When a sheet of Ge2SSe in Pmc21 (1 layer) is calculated with rev-vdW-DF2, the average nearest-neighbour interatomic distance is 2.471 angstrom, the z<sub>max</sub> − z<sub>min</sub> of the atomic positions is 2.651 angstrom, the length of lattice vector a is 3.842 angstrom and the lattice constant b is 8.476 angstrom.